First-principles data

Li5Cu3Ti3GeO12 in P-1
functional: r2SCANh
formation energy: -2.35 eV/atom

CrB3 in R-3m
functional: r2SCAN
formation energy: -0.24 eV/atom

Pt4AgIn5 in P3m1
functional: r2SCAN
formation energy: -0.50 eV/atom

Na3SrTa4O12 in Im-3
functional: r2SCAN
formation energy: -2.98 eV/atom

LaPtAl3 in I4mm
functional: r2SCAN
formation energy: -0.92 eV/atom

Be10O7N2 in R3m
functional: r2SCAN
formation energy: -2.49 eV/atom

Ba2Sr2Ga5AlO12Te in C2
functional: r2SCAN
formation energy: -2.53 eV/atom

MgVO3 in P-1
functional: r2SCAN+U
formation energy: -2.73 eV/atom